Simulation summary

* HfPd (P4/nmm), under biaxial strain of -1.5% in the (110) plane: HSE atomic volume 18.0 Å3/atom